First-principles data

NaPb2PuO6 (sodium lead plutonium oxide) in R3; DFT (r2SCAN); effective density of states for holes at T = 300 K 7.5e+19 per cm³; ΔE to next VB (same spin) 0.45 eV; energy separation between the spin-up and spin-down valence-band maxima 0.04 eV
K2InTiCl6 (potassium indium titanium chloride) in P-1; r²SCAN+U+rVV10; effective density of states for holes at T = 300 K 2.3e+20 per cm³; ΔE to next VB (same spin) 0.28 eV; energy separation between the spin-up and spin-down valence-band maxima 0.27 eV
BiZnCrO5 (bismuth zinc chromium oxide) in P2_1/c; r²SCAN+U; effective density of states for holes at T = 300 K 3.7e+20 per cm³; ΔE to next VB (same spin) 0.00 eV; energy separation between the spin-up and spin-down valence-band maxima 1.52 eV
Li6V5O12 (lithium vanadium oxide) in P1; r²SCAN+U; effective density of states for holes at T = 300 K 2.3e+20 per cm³; ΔE to next VB (same spin) 0.16 eV; energy separation between the spin-up and spin-down valence-band maxima 2.30 eV